Computed values

CHCHCCHC* → CHCCHC* + CH* on Rh(100) by optB88-vdW//rev-vdW-DF2 (remark: the same calculation in rev-vdW-DF2 missed its lab check) -> transition-state energy relative to the adsorbed reactant 1.14 eV
the reaction RuCp2* → Ru(Cp)* + (Cp)* on Ru(10-15) precovered with 11.8 H per nm², 1.69 nm² cell by optB88-vdW//rev-vdW-DF2 (remark: the same calculation in rev-vdW-DF2 missed its lab check on clean surfaces' barriers; an adsorbate's ring lies on the surface, and has nearly left its metal) -> transition-state energy relative to the adsorbed reactant 0.08 eV